Computed values

According to r²SCAN and HSE06, monoclinic CuY₂B₄O₁₀ in P2₁/c, #14 has a static dielectric constant ε0 of 10.0.